DFT results

Compound & Symmetry & Case & Theory & Change in volume [%] \\
\hline
Sc2SbBi & P63/mmc & at 1 GPa & r2SCAN meta-GGA & -1.451 \\
SiCl3 & R-3, no. 148 & at 2 GPa & HSE06+D3 & -18.14 \\
GaAl2N3 & P4/nmm & at 5 GPa & r2SCAN meta-GGA & -1.798 \\
Ga3AsSb2 & P3m1, no. 156 & at 8 GPa & r2SCAN meta-GGA & -10.25 \\
Zr6WPt intermetallic & I4/mmm, no. 139 & at 4.5 GPa & r2SCAN meta-GGA & -3.544 \\
NbSn3S8 & P-3m1 & at 2 GPa & r²SCAN+D3(BJ) & -5.408 \\
GeSi3 & P-4m2, no. 115 & at 3 GPa & GGA-PBEsol & -3.130 \\
Cd3HgTe4 (cadmium mercury telluride) & R3m, no. 160 & at 0.5 GPa & HSE06 hybrid DFT & -1.213 \\